Simulation summary

compound; system; functional; remark; surface distortion energy [eV]; adsorbate deformation energy [eV]; E_int between the deformed adsorbate and surface [eV]; E_ads,nl (nonlocal dispersion part of the adsorption energy) [eV]; zero-point energy change upon adsorption (ΔZPE) [eV]; ω_max of the adsorbate (harmonic) [cm⁻¹]
amorphous SiO2 bearing 4.1 OH per nm², with adsorbed InCl3; non-dissociative adsorption, θ = 0.69 nm⁻²; r2SCAN+rVV10; "one small patch, and a learned potential made the glass; the surface is metastable, as it has a lower form"; 0.29; 0.18; -1.89; -0.28; 0.02; 387